Simulation summary

Calculations on a freestanding sheet of TaWS$_2$Se$_2$ with GGA-PBE yield a near-Fermi-level density of states (DOS, window half-width ≈ 0.2 eV) of 0.477 states/eV per atom.

Calculations on a freestanding sheet of molybdenum diselenide (under an in-plane biaxial strain of +1%) with GFN1-xTB (tight binding) yield an energy difference ΔE with respect to the unstrained lattice of 1.904 meV atom⁻¹ and an average in-plane stress (tensile positive) of 0.921 N/m.

Calculations on tetragonal potassium copper niobium nitride KCuNbN$_2$ (space group P$\bar{4}$m2, no. 115) (-0.8% (100) biaxial strain) with PET-MAD-S 1.6 (machine-learned potential) yield an energy difference ΔE with respect to the unstrained lattice of 0.701 meV atom⁻¹ and an avg. in-plane stress (+ = tension) of -0.782 GPa.

Calculations on Ti2CN (space group Pmm2) (+0.8% uniaxial strain along [010]) with GGA-PBEsol yield a cell volume per atom of 10.1 Å³/atom.

Calculations on monoclinic Ag-Cu-Al compound Ag$_2$Cu$_3$Al$_5$ (space group C2/m, no. 12) ([001]–[010] shear strain: +6.75%) with PET-OMAD-S (machine-learned potential) yield an energy difference ΔE with respect to the unstrained lattice of 11.08 meV atom⁻¹ and a shear stress component of 3.435 GPa.

Calculations on monoclinic SiCO$_4$ (space group P2$_1$, no. 4) with B3LYP yield a calculated min. direct gap of 8.949 eV.

With rigid-ion Morse (force field), we obtain for orthorhombic titanium zirconium oxide TiZr$_2$O$_6$ (space group Immm, no. 71) (2.5 GPa) a cell volume per atom of 10.6 Å³/atom.

With AM05, we obtain for tetragonal Cs$_2$SnBr$_4$Cl$_2$ (space group I4/mmm, no. 139) a formation enthalpy of -1.51 eV/atom.

With revTPSS, we obtain for rhombohedral lithium bismuth niobium oxide Li$_2$BiNbO$_6$ (space group R3, no. 146) (remark: doubtful) a reciprocal of the direction-averaged inverse hole effective mass of 2.135 m0.

With GGA-PBEsol, we obtain for orthorhombic Y-Zr-Ta-V compound YZrTaV (space group Pmm2, no. 25) (lattice fixed to that of ScZrTaV) an average nearest-neighbour interatomic distance of 2.812 Å and an avg. NN distance at the Y site (14 neighbors) of 3.103 Å.

Calculations on hexagonal close-packed nickel (spin polarization neglected) with GGA-PBE (remark: doubtful: it includes the strain energy of another functional's geometry) yield a relative energy E$_{rel}$ (FM-initialized state taken as zero) of 59.30 meV per Ni atom.

When unstrained MnTe2 (pyrite, Pa-3) is measured, the bulk modulus is 32.4 GPa. With GGA-PBE, we obtain for MnTe2 (space group Pa-3) (on the lattice of RuTe2) a compression modulus of 29 GPa.